First-principles data

Co1 Rh1 [P6_3/mmc, #194]
functional: MACE-MPA-0 (machine-learned potential)
softest optical mode frequency at q = 0 (negative if unstable): 98.41 cm-1

Ca1 Mg1 Te2 [P3m1, #156]
functional: PET-OMAD-S (machine-learned potential)
softest optical mode frequency at q = 0 (negative if unstable): 26.46 cm-1

ordered AlP0.8As0.2 [R3m, #160]
functional: PET-OMAD-S+D3(BJ) (machine-learned potential)
softest optical mode frequency at q = 0 (negative if unstable): 55.97 cm-1

Hf1 N3 Ti2 [I4/mmm, #139]
functional: PET-OMat-S (machine-learned potential)
softest optical mode frequency at q = 0 (negative if unstable): 152.7 cm-1

SnGeS2Se2 [Pm]
functional: PBE+D3(BJ)
softest optical mode frequency at q = 0 (negative if unstable): 73.83 cm-1

Al6 Co2 Rh1 Ru3 [P2/m, #10]
functional: MACE-MPA-0 (machine-learned potential)
softest optical mode frequency at q = 0 (negative if unstable): 124.3 cm-1

Ag1 Al2 Ni1 [C2/m, #12]
functional: EAM (force field)
remark: doubtful: it relaxed to a cell whose proportions differ from the given one's by over 8%
softest optical mode frequency at q = 0 (negative if unstable): 110.5 cm-1

Ti4CoAlN2 [P-6m2]
functional: DFT-PBEsol
softest optical mode frequency at q = 0 (negative if unstable): 80.46 cm-1